Computed values

Bi2CuFeO6 (space group R3)
functional: r²SCAN+U
density ρ: 8.69 g/cm3
decomposition energy (negative if stable): 64 meV atom⁻¹

V4MoC4 (space group No. 87)
functional: r2SCAN meta-GGA
density ρ: 6.41 g/cm3
decomposition energy (negative if stable): 43 meV atom⁻¹
cohesive energy (E_coh): 6.61 eV/atom
density of states at the Fermi level: 0.48 per eV per atom